- cubic Nd$_3$Au$_3$Bi$_4$ [I$\bar{4}$3d]: r2SCAN (remark: 4f moments left out) net spin moment 0.0 μB per atom
- Ni3Zn [I4/mmm]: r2SCAN net spin moment 0.4 μB per atom
- B2 TiFe: r2SCAN net spin moment 0.0 μB per atom
- PbTiO4 [I41md]: r2SCANh net spin moment 0.0 μB per atom